[r2SCAN meta-GGA] B1 sodium hydride (001) surface, film 12.0 angstroms in thickness: distance between the top and bottom atomic planes of the slab = 9.596 Å, shortest interatomic distance = 2.386 Å